DFT results

crystal; symmetry; case; theory; remark; result
Sn2S3Se; P3m1; Bi substituting for Se, 1 in 4; r²SCAN; doubtful: it includes the strain energy of another functional's geometry; substitution energy 1.77 eV
CoNi3Pd4; R-3m; neutral Pd(Co) defect, relative to the pure elements, supercell of 32 atoms; PBEsol; -; energy of formation -0.32 eV
Na8TeSeO10; P1; -; MACE-MPA-0 (machine-learned potential); -; "Hill-averaged shear modulus G_H 34.57 GPa; Young's modulus E in the Hill approximation 84.82 GPa; largest normal-mode wavenumber at the simulation cell's Brillouin-zone center 638.0 cm⁻¹; ν_H 0.227; polycrystalline P-wave velocity 5.207 km s⁻¹; shear sound speed (polycrystalline) 3.095 km s⁻¹"
Hf3ZrO8; P-42m; neutral Hf vacancy (site 2 of 2), 24-atom cell; PBE; -; "M_tot per cell 4 μB; largest local magnetic moment (spin contribution) 0.801 μB"